First-principles data

Q: What does LAK on r2SCAN geometries give for an H atom (neighbours In at 1.89 Å (which has 4 O), In at 1.91 Å (5 O); nearest O at 2.33 and 2.35 Å) at an O vacancy with one H 3.6 Å away (charge 0; as H on metal; the missing O was bonded to 3 In and 1 Ga; the metals nearest to the vacant site are Zn at 1.7 Å, Ga at 1.8 Å, In at 2.5 Å, Zn at 2.9 Å and Zn at 3.5 Å) in amorphous oxide with a metal composition of In:Ga:Zn = 3:1:2 (remark: not checked against measurements; a learned potential made the glass; this form is never the stable one in HSE06)?
A: The ¹H isotropic hyperfine coupling constant is 21.3 MHz, the weakest principal hyperfine coupling to the hydrogen-1 nucleus is 20.5 MHz, the ¹H hyperfine interaction along the principal axis of second-strongest coupling is 20.7 MHz and the strongest principal hyperfine coupling to the hydrogen-1 nucleus is 22.5 MHz.

Task: estimate the LAK on r2SCAN geometries result for an H atom (neighbours Zn at 1.67 Å (which has 3 O), Zn at 1.68 Å (3 O); nearest O at 2.59 and 2.68 Å) at an O vacancy with one H 2.1 Å away (charge 0; as H on metal; the missing O was bonded to 1 Ga and 3 Zn; the metals nearest to the vacant site are Ga at 1.7 Å, Zn at 2.1 Å, Zn at 2.4 Å, Zn at 2.4 Å and Zn at 3.3 Å) in amorphous Ga-Zn oxide (Ga:Zn = 1:2) (remark: not checked against measurements; a learned potential made the glass; it may ionize in a larger cell; this form is never the stable one in HSE06).
Answer: ¹H isotropic hyperfine coupling constant 16.9 MHz, weakest principal hyperfine coupling to the hydrogen-1 nucleus 15.0 MHz, ¹H hyperfine interaction along the principal axis of second-strongest coupling 15.1 MHz and strongest principal hyperfine coupling to the hydrogen-1 nucleus 20.5 MHz